Crystal & Space group & Theory & Remark & Formation energy [eV/atom] & lab value \\
\hline
Al3PtRu2 & Cmmm, no. 65 & MS-B86bl & - & -0.9 & - \\
Be4SeO7 & F-43m, no. 216 & DFT-r2SCAN & - & -2.1 & - \\
In4AlAs3Sb2 & R3m & TM & doubtful: it includes the strain energy of another functional's geometry & -0.1 & - \\
Zn3Cd2MgS6 & Cm, no. 8 & MACE-MPA-0+D3(BJ) (machine-learned potential) & - & -0.9 & - \\
KAlS2 & I-4m2 & revTPSS & - & -1.3 & - \\
WNbO4 & Imm2 & DFT-PBEsol & - & -2.0 & - \\
Al3CuAg2 & Pm, no. 6 & PET-OMat-S (machine-learned potential) & - & -0.1 & - \\
LuKPo2 & P63/mmc, no. 194 & MS2 & doubtful: it includes the strain energy of another functional's geometry & -1.0 & - \\
SnLaAl & P4/nmm, no. 129 & DFT-PBEsol & - & -0.5 & - \\
MoTi2Te6 & C2/m, no. 12 & r2SCAN+SOC & doubtful: it includes the strain energy of another functional's geometry & -0.6 & - \\
Ni2PtMo & I-4m2, no. 119 & SevenNet-0 (machine-learned potential) & doubtful: it relaxed to a cell whose proportions differ from the given one's by over 8% & -0.3 & - \\
Ru2LaAs2 & I4/mmm, no. 139 & DFT-HSE06 & - & -1.0 & - \\
Mg5Cd2Te7 & R3m, no. 160 & optB86b-vdW & doubtful: it includes the strain energy of another functional's geometry & -0.7 & - \\
Pt10InGa & C2/m & DFT-HSE06 & - & -0.4 & - \\
Ta2PdS4Se2 & C2/m, no. 12 & SevenNet-l3i5 (machine-learned potential) & doubtful: it includes the strain energy of another functional's geometry & -0.8 & - \\
tantalum pentoxide (Ta2O5) & Pbam, no. 55 & SevenNet-0+D3(BJ) (machine-learned potential) & doubtful: it relaxed to a cell whose proportions differ from the given one's by over 8% & -2.8 & Ta2O5 (phase not stated): formation enthalpy -2100 kJ/mol, or -3.1 eV/atom (298 K) \\
In2LuTe2S2 & Cm, no. 8 & PET-OMAD-S (machine-learned potential) & - & -0.7 & - \\
Cu2TlAlS3Se & P1 & DFT-HSE06 & - & -0.6 & - \\
Bi2RbAgS4 & C2, no. 5 & optB86b-vdW & doubtful: it includes the strain energy of another functional's geometry & -0.5 & - \\
Sc3In3Ga2N8 & P2/m & DFT-PBEsol & - & -0.7 & - \\
Al4InNAs4 & R3m, no. 160 & LAK & doubtful: it includes the strain energy of another functional's geometry & -0.5 & - \\
BeHgCdTe3 & Imm2 & MACE-MPA-0 (machine-learned potential) & - & -0.3 & - \\
dimolybdenum nitride (Mo2N) & R-3m, no. 166 & PET-OMat-S (machine-learned potential) & - & -0.3 & Mo2N (phase not stated): formation enthalpy -19.5 kcal/mol (298 K) \\
LaCaSe2 & R-3m, no. 166 & DFT-HSE06 & doubtful: it includes the strain energy of another functional's geometry & -2.2 & - \\